Computed values

DFT (PBE) predicts that Nb2Co3Pb (space group P6_3/mmc) has a formation energy of 0.17 eV/atom.